Calculated properties

Compound  Case  Method  Remark  Result
the reaction Si2H6* → SiH3SiH2* + H* on Si-terminated tetragonal MoSi2(112) precovered with 16.9 Si per nm²  1.24 nm² cell  rev-vdW-DF2  the layer has a lower arrangement that the search missed; the surface itself rearranges; counts from the reactant's rearranged layer  r(Si···H) of the scissile bond in the transition structure 1.63 Å; modulus of the imaginary harmonic frequency of the transition structure on a rigid slab 312 1/cm; q_ads(TS), net Bader charge -0.12 e; ZPE(TS) − ZPE(reactant state) -0.08 eV
the reaction SiH2I* → SiHI* + H* on Si-terminated CoSi2(111)  -  rev-vdW-DF2  -  r(Si···H) of the scissile bond in the transition structure 2.11 Å; modulus of the imaginary harmonic frequency of the transition structure on a rigid slab 196 1/cm; q_ads(TS), net Bader charge -0.35 e; ZPE(TS) − ZPE(reactant state) -0.05 eV
reaction of adsorbed Si3H8 with adsorbed Br to form adsorbed SiH3SiH2SiH2 and adsorbed HBr on the Si-terminated (10-12) facet of TaSi2  -  rev-vdW-DF2  -  r(Si···H) of the scissile bond in the transition structure 2.03 Å; TS H···Br distance (bond formation) 1.77 Å; modulus of the imaginary harmonic frequency of the transition structure on a rigid slab 785 1/cm; q_ads(TS), net Bader charge -0.71 e; ZPE(TS) − ZPE(reactant state) -0.12 eV
the reaction SiHCH3* → SiCH3* + H* on Si-terminated C49-TiSi2(021) (axes a < c < b)  -  rev-vdW-DF2  -  r(Si···H) of the scissile bond in the transition structure 2.17 Å; modulus of the imaginary harmonic frequency of the transition structure on a rigid slab 643 1/cm; q_ads(TS), net Bader charge -0.36 e; ZPE(TS) − ZPE(reactant state) -0.08 eV
the reaction SiH3* → SiH2* + H* on Si-terminated ZrSi2(021) (axes c < a < b)  -  rev-vdW-DF2  -  r(Si···H) of the scissile bond in the transition structure 2.18 Å; modulus of the imaginary harmonic frequency of the transition structure on a rigid slab 648 1/cm; q_ads(TS), net Bader charge -0.53 e; ZPE(TS) − ZPE(reactant state) -0.10 eV
bond-breaking step that turns adsorbed SiHI2 into adsorbed SiI2 plus hydrogen adatom on Co/Si-terminated CoSi(100)  -  rev-vdW-DF2  -  r(Si···H) of the scissile bond in the transition structure 2.20 Å; modulus of the imaginary harmonic frequency of the transition structure on a rigid slab 216 1/cm; q_ads(TS), net Bader charge -0.05 e; ZPE(TS) − ZPE(reactant state) -0.03 eV